First-principles data

HSE06 + SOC predicts that holes in BaCaAs2 (P-6m2, #187) has a Seebeck coefficient at 600 K and a carrier concentration of 1e+18 cm⁻³ of 234 μV/K, a Seebeck coefficient at 600 K and a carrier concentration of 1e+19 cm⁻³ of 336 μV/K, a Seebeck coefficient at 600 K and a carrier concentration of 1e+20 cm⁻³ of 168 μV/K and a Seebeck coefficient at 600 K and a carrier concentration of 1e+21 cm⁻³ of 73 μV/K. DFT-r2SCAN gives BeCN2 (I-42d, #122) a phonon free energy at 50 K of 130 meV atom⁻¹, a phonon free energy at 100 K of 129 meV atom⁻¹, a phonon free energy at 200 K of 126 meV atom⁻¹, a phonon free energy at 298 K of 117 meV atom⁻¹, a phonon free energy at 600 K of 66 meV atom⁻¹ and a phonon free energy at 1000 K of -49 meV atom⁻¹. DFT-r2SCAN gives Mg3MnS4 (P2/c, #13) (evaluated at temperature T = 300 K) an a-axis phonon thermal conductivity κph of 5.5 W/mK, a κ_lat (b axis) of 5.4 W/mK and a κL,c of 5.6 W/mK. DFT-r2SCAN gives wittichenite-type Cu3SbS3 a n (E ∥ a) of 3.078, a refractive index nb (E ∥ b) of 2.853 and an index of refraction for c-polarized light of 3.205. r²SCAN + SOC gives holes in K2PdC2 (P-3m1, #164) a Seebeck coefficient at 900 K and a carrier concentration of 1e+18 cm⁻³ of 801 μV/K, a Seebeck coefficient at 900 K and a carrier concentration of 1e+19 cm⁻³ of 607 μV/K, a Seebeck coefficient at 900 K and a carrier concentration of 1e+20 cm⁻³ of 408 μV/K and a Seebeck coefficient at 900 K and a carrier concentration of 1e+21 cm⁻³ of 210 μV/K. r²SCAN+U predicts that Na2MnCl4 (Pbam, #55) (evaluated at temperature T = 300 K) has a median mean free path (MFP) of heat-conducting phonons of 4.8 nm, a median vg of heat-carrying phonons of 2.1 km s⁻¹ and a median lifetime of heat-carrying phonons of 2.2 ps. DFT-r2SCAN predicts that InAlP2 (P-4m2, #115) has a phonon free energy at 50 K of 47 meV atom⁻¹, a phonon free energy at 100 K of 44 meV atom⁻¹, a phonon free energy at 200 K of 31 meV atom⁻¹, a phonon free energy at 298 K of 9 meV atom⁻¹, a phonon free energy at 600 K of -100 meV atom⁻¹ and a phonon free energy at 1000 K of -302 meV atom⁻¹. HSE06 + SOC predicts that conduction electrons in ZnHfF6 (Fm-3m, #225) has a max. power factor/τ (Seebeck magnitude ≥ 100 μV/K, T = 600 K) of 8.6 ×10¹⁰ W/(m K² s) and a max. power factor/τ (Seebeck magnitude ≥ 100 μV/K, T = 900 K) of 18 ×10¹⁰ W/(m K² s). r²SCAN and r²SCAN+rVV10 gives hafnium triselenide (P21/m, #11) a high-frequency dielectric constant of 9.28, a phonon contribution to the static permittivity of 3.31, a refraction index of 3.05, a Δn of 0.987, a reflectivity below the band gap of 0.256 and an electronic polarizability of 16.5 Å³ per formula unit. DFT-r2SCAN gives Ce2AuP2O (P-1, #2) (evaluated at temperature T = 300 K) a median speed of the phonons responsible for heat conduction along the easiest heat-flow direction of 1.5 km s⁻¹ and a median lifetime of phonons carrying heat along the best-conducting direction of 17 ps. DFT-r2SCAN predicts that Zn2MnPd2O8 (C2/m) has an average Zn vibrational frequency ωav of 169 cm⁻¹, an average Mn vibrational frequency ωav of 328 cm⁻¹, an average Pd vibrational frequency ωav of 268 cm⁻¹ and an average O vibrational frequency ωav of 474 cm⁻¹. r²SCAN + SOC predicts that conduction electrons in Ruddlesden-Popper dibarium stannate has a maximum PF/τ at room temperature of 2.6 ×10¹⁰ W/(m K² s), a maximum PF/τ at 600 K of 7.1 ×10¹⁰ W/(m K² s) and a maximum PF/τ at 900 K of 14 ×10¹⁰ W/(m K² s). DFT-r2SCAN predicts that CaSc(BO3)2 (R-3) has a one-dimensional r.m.s. amplitude of vibration of calcium atoms at 298 K of 0.100 Å, a one-dimensional r.m.s. amplitude of vibration of scandium atoms at 298 K of 0.096 Å, a one-dimensional r.m.s. amplitude of vibration of boron atoms at 298 K of 0.091 Å and a one-dimensional r.m.s. amplitude of vibration of oxygen atoms at 298 K of 0.104 Å. r²SCAN+U and HSE06 gives NbV2O6 (P1) (remark: signs depend on the cell's orientation) a piezoelectric stress coefficient e21 of 0.27 C/m2, a piezoelectric stress coefficient e22 of -0.49 C/m2, a piezoelectric stress coefficient e23 of -0.85 C/m2, a piezoelectric stress coefficient e24 of -0.19 C/m2, a piezoelectric stress coefficient e25 of 0.02 C/m2 and a piezoelectric stress coefficient e26 of -0.31 C/m2. DFT-r2SCAN predicts that CuGa5O8 (F-43m, #216) has a V/N of 10 Å³/atom. r²SCAN+U predicts that CaFe3Si4O12 (C2, #5) (remark: has imaginary modes) has a phonon ω_min (imaginary modes negative) of -314 cm⁻¹, a frequency of the highest phonon mode of 1121 cm⁻¹ and a frequency of the highest longitudinal optical (LO) mode at the Γ point of 1101 cm⁻¹.